Computed values

HF adsorbed on bare monoclinic HfO2(001), coverage 0.95 per nm², reacted: split into F (on Hf) and H (on O), 1 F-H bond opened by r2SCAN+rVV10 (remark: the surface is metastable, as it has a lower form) => shortest adsorbate–surface F–Hf distance 1.95 Å, shortest adsorbate–surface H–O distance 0.97 Å, O-H(surf)···F hydrogen bond length (shortest, H···F) 1.95 Å